rigid-ion Morse (force field) run on Sc2ZnSnO6 [R3], +2% uniaxial strain along [0001] finished: energy relative to the unstrained cell = 3.042 meV/atom, uniaxial stress, positive in tension = 4.258 GPa
DFT (r2SCAN) run on Mg2CdZn2O5 [R-3m], ε_[1-100] = +1.5%, uniaxial finished: energy relative to the unstrained cell = 1.450 meV/atom, uniaxial stress, positive in tension = 3.156 GPa
PBEsol+U run on NiPdAg2O4 [P2/m], +2% biaxial strain in the (001) plane finished: energy relative to the unstrained cell = 4.820 meV/atom, mean in-plane stress, positive in tension = 3.338 GPa
PET-MAD-S 1.6 (machine-learned potential) run on B3NP2 [Imm2], uniaxial ε_[010] = +3%, ε⊥ = 0 finished: energy relative to the unstrained cell = 12.97 meV/atom, uniaxial stress, positive in tension = 14.07 GPa
vdW-DF3-opt1 run on wurtzite ZnTe, (10-10) in-plane biaxial strain of +2.4% finished: energy relative to the unstrained cell = 7.909 meV/atom, mean in-plane stress, positive in tension = 2.126 GPa
DFT-LDA run on C [Fd-3m], shear strain of +1.5% between the [110] and [001] directions finished: energy relative to the unstrained cell = 2.282 meV/atom, shear stress = 8.788 GPa
GFN1-xTB (tight binding) run on Ga2AlBP4 [Amm2], ε_[010] = -4.5%, uniaxial finished: energy relative to the unstrained cell = 16.28 meV/atom, uniaxial stress, positive in tension = -6.072 GPa
BEEF-vdW run on CaBi2HfO6 [R3], (0001) in-plane biaxial strain of -3.6% finished: energy relative to the unstrained cell = 28.11 meV/atom, mean in-plane stress, positive in tension = -8.125 GPa
PET-OMat-S (machine-learned potential) run on Al2Tl2SSe3 [P3m1], -1% biaxial strain in the (0001) plane finished: energy relative to the unstrained cell = 1.558 meV/atom, mean in-plane stress, positive in tension = -1.046 GPa
SevenNet-l3i5 (machine-learned potential) run on MgZnSe2 [R-3m], (10-10) in-plane biaxial strain of -2.4% finished: energy relative to the unstrained cell = 3.988 meV/atom, mean in-plane stress, positive in tension = -2.155 GPa
DFT (PBEsol) run on MgAgCl3 [P-31m], (11-20) in-plane biaxial strain of +1.2% finished: energy relative to the unstrained cell = 0.757 meV/atom, mean in-plane stress, positive in tension = 0.436 GPa
DFT (r2SCAN) run on InGa3Sb3As [Pmm2], ε_[100] = +1.5%, uniaxial finished: energy relative to the unstrained cell = 1.607 meV/atom, uniaxial stress, positive in tension = 1.125 GPa
DFT (r2SCAN) run on B4PAsSb2 [R3m], +1% uniaxial strain along [11-20] finished: energy relative to the unstrained cell = 1.221 meV/atom, uniaxial stress, positive in tension = 2.521 GPa
Stillinger-Weber (force field) run on Cd2HgZnSe3S [Pmm2], (001) in-plane biaxial strain of +1.2% finished: energy relative to the unstrained cell = 2.069 meV/atom, mean in-plane stress, positive in tension = 1.056 GPa
PET-OMat-S (machine-learned potential) run on GaB2N2P [I-4m2], +2.4% biaxial strain in the (001) plane finished: energy relative to the unstrained cell = 12.57 meV/atom, mean in-plane stress, positive in tension = 8.273 GPa
GFN1-xTB (tight binding) run on wurtzite BP, ε_[11-20] = +3%, uniaxial finished: energy relative to the unstrained cell = 10.83 meV/atom, uniaxial stress, positive in tension = 9.458 GPa